Computed values

When O3 adsorbed on amorphous SiO2 with 4.1 OH per nm² (coverage 0.69 per nm², intact) is calculated with HSE06-D3//r²SCAN+rVV10 (remark: the same calculation in r2SCAN+rVV10 missed its lab check; one small patch, and a learned potential made the glass; the surface is metastable, as it has a lower form), the binding energy to the surface (negative if bound) is -0.30 eV.